the reaction RuCl2(CO)3* + H* → RuCl(CO)3* + HCl* on Ru/Si-terminated CsCl-type RuSi(110) by r2SCAN+rVV10//rev-vdW-DF2 (remark: the same calculation in rev-vdW-DF2 missed its lab check) → activation energy relative to the separately adsorbed reactants 1.13 eV
reaction Ru(EtCp)(dmpd)* + H* → Ru(dmpd)* + EtCpH* on Ru(0001), EtCpH: 1-ethylcyclopentadiene, dmpd: 2,4-dimethylpentadienyl by RPBE//rev-vdW-DF2 (remark: an adsorbed state has a lower form, perhaps behind a barrier; the path may rise further; only an estimate, as no saddle converged) → activation energy relative to the separately adsorbed reactants 1.42 eV
reaction SiH4* + Cl* → SiH3* + HCl* on Mo/Si-terminated tetragonal MoSi2(110) by RPBE//rev-vdW-DF2 (remark: the top lies below the separated reactants or products) → activation energy relative to the separately adsorbed reactants 1.10 eV
reaction Ti(N(CH3)2)N* + H* → TiN* + HN(CH3)2* on N/Ti-terminated TiN(100) by rev-vdW-DF2 (remark: this method missed its lab check; the saddle is only one stage's, and another may be higher; DFT didn't follow the whole path) → activation energy relative to the separately adsorbed reactants 1.07 eV
the reaction MoO2Cl2* + SiI3* → MoO2Cl* + SiClI3* on Si-terminated Mo3Si(110) by rev-vdW-DF2 (remark: this method missed its lab check; close to its periodic image, so may depend on the cell's size; further bonds break past the saddle) → activation energy relative to the separately adsorbed reactants 0.82 eV
the reaction MoO(OH)I2* + H* → MoOI2* + H2O* on Mo(110) by RPBE//rev-vdW-DF2 (remark: only an estimate, as no saddle converged; further bonds break past the saddle) → activation energy relative to the separately adsorbed reactants 1.15 eV
fluorine-assisted abstraction CH$_{3}$CH$_{2}$OH* + F* → CH$_{3}$CH$_{2}$O* + HF* on Ir(111) precovered with 11.6 F per nm², 1.03 nm² cell by rev-vdW-DF2 (remark: this method missed its lab check on clean surfaces' barriers; only an estimate, as no saddle converged) → activation energy relative to the separately adsorbed reactants 0.35 eV, ΔE$_{TS}$ relative to the clean surface (gas-phase reference for both) -1.06 eV
reaction TiI4* + SiI3* → TiI3* + SiI4* on Si-terminated C49-TiSi2(021) (axes a < c < b) by RPBE//rev-vdW-DF2 (remark: the surface itself rearranges; an adsorbate has partly split; close to its periodic image, so may depend on the cell's size; further bonds break past the saddle) → activation energy relative to the separately adsorbed reactants 0.71 eV
step TiI$_{2}$* + H* → TiI* + HI* on Al$_{3}$Ti(110) with Al termination by rev-vdW-DF2 (remark: this method missed its lab check; only an estimate, as no saddle converged) → activation energy relative to the separately adsorbed reactants 2.01 eV
*HCOOH + *Cl → *HCOO + *HCl on Rh(111) by RPBE//rev-vdW-DF2 (remark: the top lies below the separated reactants or products) → activation energy relative to the separately adsorbed reactants 0.81 eV
the reaction Si3H8* + Cl* → SiH3SiH2SiH2* + HCl* on Si-terminated PtSi(011) (axes b < a < c) by optB88-vdW//rev-vdW-DF2 (remark: the same calculation in rev-vdW-DF2 missed its lab check) → activation energy relative to the separately adsorbed reactants 1.44 eV
*C$_{2}$H$_{5}$ + *O → *CH$_{3}$CH + *OH on Ni(111) by RPBE//rev-vdW-DF2 → activation energy relative to the separately adsorbed reactants 1.21 eV